Simulation summary

rVV10 gives ZrICl (space group P1) (Cm configuration) an energy relative to the ordered C2/m structure of 37.32 meV atom⁻¹.